r2SCAN+rVV10 run on Mo(110), with half a layer of O in threefold hollows (2×1), surface Mo atom (bonded to H, 2 O and 10 Mo; 1.1 Å below the adsorbate-free surface's top heavy atom) beside reacted SiH2(NHtBu)2 (split into C8H21N2Si (on O) and H (on Mo)), coverage 0.55 per nm² (remark: other products may be lower) finished: bond length Mo-H = 2.04 Å, shortest bond length Mo-O = 2.08 Å, longest bond length Mo-O = 2.11 Å, shortest bond length Mo-Mo = 2.63 Å, longest bond length Mo-Mo = 3.21 Å